We ran r²SCAN+rVV10 on Fr2SiCl6 [No. 225] and found that its electron density-of-states effective mass is 0.65 m_0, its conduction band effective density of states N_c at room temperature is 1.3e+19 per cm³, its energy separation to the next conduction band is 2.80 eV, its effective mass of a hole (m*_h) is 3.8 m_0, its hole density-of-states effective mass is 12 m_0 and its effective density of states in the valence band at room temperature is 1.1e+21 per cm³. When ZrTiPt2Sn2 [No. 6] is calculated with DFT (r2SCAN), the electron density-of-states effective mass is 2.4 m_0, the conduction band effective density of states N_c at room temperature is 9.4e+19 per cm³, the energy separation to the next conduction band is 0.00 eV, the effective mass of a hole (m*_h) is 1.0 m_0, the hole density-of-states effective mass is 3.3 m_0 and the effective density of states in the valence band at room temperature is 1.5e+20 per cm³. When Rb2TeBr4F2 [No. 12] is calculated with r²SCAN+rVV10, the electron density-of-states effective mass is 3.3 m_0, the conduction band effective density of states N_c at room temperature is 1.5e+20 per cm³, the energy separation to the next conduction band is 0.51 eV, the effective mass of a hole (m*_h) is 1.7 m_0, the hole density-of-states effective mass is 6.8 m_0 and the effective density of states in the valence band at room temperature is 4.5e+20 per cm³. When Cs2PuO5 [P4/mmm] is calculated with r²SCAN+rVV10, the electron density-of-states effective mass is 30 m_0, the conduction band effective density of states N_c at room temperature is 4.1e+21 per cm³, the energy separation to the next conduction band is 0.80 eV, the effective mass of a hole (m*_h) is 3.1 m_0, the hole density-of-states effective mass is 5.2 m_0 and the effective density of states in the valence band at room temperature is 3e+20 per cm³. When Bi6MgO7(PO4)2 [No. 5] is calculated with DFT (r2SCAN), the electron density-of-states effective mass is 0.90 m_0, the conduction band effective density of states N_c at room temperature is 2.1e+19 per cm³, the energy separation to the next conduction band is 0.38 eV, the effective mass of a hole (m*_h) is 15 m_0, the hole density-of-states effective mass is 9.2 m_0 and the effective density of states in the valence band at room temperature is 7e+20 per cm³. When Tl2ReCl6 [Fm-3m] is calculated with r²SCAN+rVV10, the electron density-of-states effective mass is 1.7 m_0, the conduction band effective density of states N_c at room temperature is 5.5e+19 per cm³, the energy difference from the first conduction band to the next with the same spin is 0.14 eV, the effective mass of a hole (m*_h) is 2.6 m_0, the hole density-of-states effective mass is 3.9 m_0 and the effective density of states in the valence band at room temperature is 2e+20 per cm³. We ran r²SCAN+U on MgV3O6 [No. 1] and found that its electron density-of-states effective mass is 3.9 m_0, its conduction band effective density of states N_c at room temperature is 2e+20 per cm³, its energy difference from the first conduction band to the next with the same spin is 0.42 eV, its separation between E_c↑ and E_c↓ is 1.07 eV, its effective mass of a hole (m*_h) is 4.6 m_0 and its hole density-of-states effective mass is 5.6 m_0. When NaCoF3 [No. 62] is calculated with r²SCAN+U, the electron density-of-states effective mass is 47 m_0, the conduction band effective density of states N_c at room temperature is 8.2e+21 per cm³, the energy difference from the first conduction band to the next with the same spin is 0.00 eV, the effective mass of a hole (m*_h) is 5.6 m_0, the hole density-of-states effective mass is 6.5 m_0 and the effective density of states in the valence band at room temperature is 4.1e+20 per cm³. When BaYb2NiO5 [No. 71] is calculated with r²SCAN+U, the electron density-of-states effective mass is 22 m_0, the conduction band effective density of states N_c at room temperature is 2.6e+21 per cm³, the energy difference from the first conduction band to the next with the same spin is 0.00 eV, the effective mass of a hole (m*_h) is 1.5 m_0, the hole density-of-states effective mass is 1.9 m_0 and the effective density of states in the valence band at room temperature is 6.8e+19 per cm³. We ran DFT (r2SCAN) on Ba2YbTaO6 [No. 225] and found that its electron density-of-states effective mass is 6.6 m_0, its conduction band effective density of states N_c at room temperature is 4.3e+20 per cm³, its energy difference from the first conduction band to the next with the same spin is 2.71 eV, its separation between E_c↑ and E_c↓ is 2.57 eV, its effective mass of a hole (m*_h) is 3.7 m_0 and its hole density-of-states effective mass is 3.7 m_0. When TlCrPa2O8 [No. 65] is calculated with DFT (r2SCAN), the electron density-of-states effective mass is 0.86 m_0, the conduction band effective density of states N_c at room temperature is 2e+19 per cm³, the energy difference from the first conduction band to the next with the same spin is 0.78 eV, the effective mass of a hole (m*_h) is 27 m_0, the hole density-of-states effective mass is 16 m_0 and the effective density of states in the valence band at room temperature is 1.6e+21 per cm³. When SrTcO4F [No. 12] is calculated with DFT (r2SCAN), the electron density-of-states effective mass is 3.3 m_0, the conduction band effective density of states N_c at room temperature is 1.5e+20 per cm³, the energy separation to the next conduction band is 0.04 eV, the hole density-of-states effective mass is 26 m_0, the effective density of states in the valence band at room temperature is 3.4e+21 per cm³ and the energy spacing of the two uppermost valence bands is 0.04 eV.